DFT results

C at the Σ9 (114)[1-10] symmetric tilt grain boundary in bcc Mo (one solute atom per 0.84 nm²) was studied in RPBE (remark: only its sign in r2SCAN was checked against measurements), where its change in ideal work of separation per segregant atom, Rice-Wang thermodynamic model, segregant remaining at its as-fractured site (negative if embrittling) equals 0.47 eV. Bi solute at the Σ9(221)[1-10] STGB in fcc Cu (areal solute density 1/0.77 nm⁻²) was studied in PBEsol (remark: only its sign in r2SCAN was checked against measurements), where its change in ideal work of separation per segregant atom, Rice-Wang thermodynamic model, segregant remaining at its as-fractured site (negative if embrittling) equals -1.87 eV. Co at the Σ7 (0001) twist grain boundary in hcp Ru (one solute atom per 1.33 nm²) was studied in RPBE (remark: only its sign in r2SCAN was checked against measurements), where its Rice-Wang strengthening energy per solute atom (positive = strengthening, negative = embrittling), solute in its most stable site on either fracture surface equals -0.02 eV.